Simulation summary

At the HSE level, Mg2GaSbN4 (Pmn21) shows a lattice contribution to the a-axis thermal conductivity at 300 K (HSE06 + BTE) of 76.86 W/mK, a phononic thermal conductivity κph parallel to the crystallographic b axis at 300 K from the BTE at the HSE06 level of 50.40 W/mK, a c-axis κl at T = 300 K obtained by solving the BTE at the HSE06 level of 62.93 W/mK, a MFP below which phonons contribute 50% of κ_lat at 300 K (HSE06, BTE) of 335.7 nm, a mean phonon thermal conductivity κph at 300 K for isotopically pure material (Boltzmann transport, HSE06) of 66.41 W/mK and a four-phonon scattering rate normalized to the total rate for heat-carrying phonons at 300 K (BTE at the HSE06 level) of 2.5 %.